[r2SCAN] orthorhombic Sn₂Rh₂Ti (Pmmn, No. 59): formation energy from the elements = -0.63 eV atom⁻¹